Simulation summary

r²SCAN+rVV10//rev-vdW-DF2 run on reaction 11/4 Mo3Si(s) + SiH3CH3(g) → 5/4 Mo5Si3(s) + Mo2C(s) + 3 H2(g) (remark: not checked against measurements) finished: electronic reaction energy = -0.08 eV, reaction free energy with each gas at 1 bar (200 °C) = -1.39 eV, reaction free energy with each gas at 1 bar (300 °C) = -1.59 eV, reaction free energy with each gas at 1 bar (400 °C) = -1.80 eV